Crystal & Symmetry & Theory & Result \\
\hline
CdPuRb2Se4 & P2/m & r2SCAN+rVV10 & volume 29.8 Å³/atom \\
KLa2NbO6 & C2/m & DFT (r2SCAN) & distance to the next valence band 0.01 eV \\